DFT results

1. amorphous SiO2 with 4.1 OH per nm², reaction toluidine → C7H8N* + H* (by N-H scission, opening one of the surface's Si-O bonds; toluidine = p-toluidine), 1.45 nm² cell: r²SCAN+rVV10 (remark: this method missed its lab check on barriers; one patch of a glass that a learned potential made; the slab has a lower form) energy barrier with respect to the adsorbed state 1.46 eV, transition-state energy relative to the separated reactants 0.31 eV
2. H-covered Si(111), reaction AsH3(g) + H* → AsH2* + H2(g) (exchange with a surface group; the two bonds swap partners) at a surface Si atom, 1.15 nm² cell: RPBE//r²SCAN+rVV10 (remark: not checked against measurements) ΔE‡ relative to the adsorbed reactants 2.08 eV, transition-state energy relative to the separated reactants 2.15 eV, backward activation energy from the adsorbed product complex 2.27 eV, overall activation energy (maximum energy increase from any state to any later state, including desorption) 2.15 eV